At the ωB97X-D3(BJ) level, the gas-phase reaction MoOF4 + Si(OH)(CH3)(OSiH3)2 → Mo(OSi(CH3)(OSiH3)2)(OH)F4 (second reactant: a molecular model of a silanol beside a methyl; surface modeled: a low-k organosilicate) shows a H-O distance (broken bond, in the product) of 4.10 Å, a H-O Mayer bond order (broken bond, in the product) of 0.00, a Mo-O distance (new bond in the product) of 1.80 Å, a Mo-O Mayer bond order (new bond in the product) of 1.14, a H-O distance (new bond in the product) of 0.97 Å and a H-O Mayer bond order (new bond in the product) of 0.93. At the ωB97X-D3(BJ) level, the product complex of the gas-phase reaction Al(CH3CH(CH3)O)(CH3)2 + Si(OH)(NH2)3 → Al(OSi(NH2)3)(CH3)2 + CH3CH(CH3)OH (singlet; second reactant: a molecular model of a silanol on nitride; surface modeled: silicon nitride) shows a H-O distance (bond that the reaction forms) of 1.02 Å and a H-O Mayer bond order (bond that the reaction forms) of 0.79. According to ωB97X-D3(BJ), the reactant complex of the gas-phase reaction Ru(C2H5)Cp(CO) + Si(OOH)(OSiH3)3 → RuH(OOSi(OSiH3)3)(C2H5)Cp(CO) (singlet; second reactant: a molecular model of a hydroperoxide; surface modeled: silica) has a H-O distance (bond that the reaction breaks) of 0.99 Å, a H-O Mayer bond order (bond that the reaction breaks) of 0.87, a Ru-H distance (bond that the reaction forms) of 2.50 Å, a Ru-H Mayer bond order (bond that the reaction forms) of 0.04, a Ru-O distance (bond that the reaction forms) of 3.44 Å and a Ru-O Mayer bond order (bond that the reaction forms) of 0.00. According to ωB97X-D3(BJ), the gas-phase reaction Mo(cyclo[CH2CHCHCHCHCHCH])(CO)2 + SiH3OH → MoH(cyclo[CH2CHCHCHCHCHCH])(OSiH3)(CO)2 (second reactant: a molecular model of a lone silanol, in its smallest model; surface modeled: silica) has a H-O distance (broken bond, in the product) of 3.51 Å, a H-O Mayer bond order (broken bond, in the product) of 0.00, a Mo-H distance (new bond in the product) of 1.69 Å, a Mo-H Mayer bond order (new bond in the product) of 0.80, a Mo-O distance (new bond in the product) of 2.08 Å and a Mo-O Mayer bond order (new bond in the product) of 0.71.